When the (10-1) surface of Zr2NiP [P21/m] (no spin) is calculated with r2SCAN meta-GGA, the surface energy is 1.70 J/m2. When Li2Sr3Sn5 [Cmcm] is calculated with r2SCAN meta-GGA, the energy of formation is -0.62 eV/atom. We ran HSE06 hybrid DFT on Cu3TaTe4 [P-43m] and found that its calculated least direct gap is 2.25 eV. When GaCrTeO6 [P4_2nm] is calculated with the spin-polarised Bethe-Salpeter equation (on G0W0's levels from HSE06), the energy of the lowest d-d exciton by the Bethe-Salpeter equation is 1.97 eV. We ran r2SCAN meta-GGA on Ti3Ta2C4 [C2/m] and found that its energy of formation is -0.91 eV/atom. When orthorhombic YMnO3 is calculated with r2SCAN+U, the shear modulus is 78 GPa and the Young's modulus is 204 GPa. When Tl2Cu2SnS4 [Fmm2] is calculated with r2SCAN+rVV10, the calculated band gap is 0.42 eV. When Tl2Cu2SnS4 (orthorhombic) is measured, the band gap is 1.4 eV. When ruthenium at an interstitial site in dehydroxylated pyrophyllite (Al2Si4O11) [P-1] is calculated with the study of a defect (r2SCAN+rVV10, against HSE06's band edges), the defect's formation energy in mid-gap, under the growth that favours it is 4.56 eV and the mid-gap cost of interstitial Ru from its element is 4.56 eV. We ran HSE06 hybrid DFT on YF3 [P-3c1] and found that its calculated band gap is 10.02 eV. We ran r2SCAN meta-GGA on a (010) slab of La5Bi4Se [Immm] (remark: on (010), nearest to La) and found that its energy of NH3's fragments side by side in r2SCAN is -0.97 eV. When LiNi3Si [Cmcm] is calculated with r2SCAN meta-GGA, the density is 6.81 g/cm³, the energy above competing phases is 27 meV/atom, the cohesive energy is 4.40 eV/atom and the states at Fermi level is 0.59 per eV per atom. We ran band alignment in G0W0 (on r2SCAN's bands) on a (10-1) slab of KBiO2 [C2/c] and found that its ionisation energy by G0W0 is 6.65 eV and its electron affinity by G0W0 is 3.34 eV. We ran r2SCAN meta-GGA on AlZr4Se8 [F-43m] and found that its density is 5.33 g/cm³, its energy above competing phases is 25 meV/atom, its cohesive energy is 5.03 eV/atom and its states at Fermi level is 0.38 per eV per atom. When Ga3SiCN3 [P3m1] is calculated with the study of doping limits (r2SCAN, against HSE06's band edges), the p-type doping limit above the valence-band top is 1.94 eV and the n-type doping limit below the conduction-band bottom is 1.05 eV. We ran r2SCAN meta-GGA on Ag2AlBS4 [I-4] and found that its bulk modulus is 83 GPa. We ran r2SCANh on hexagonal La2O3 [P-3m1] and found that its calculated band gap is 5.04 eV. When it is measured, the band gap is 6.0 eV (indirect, approximate).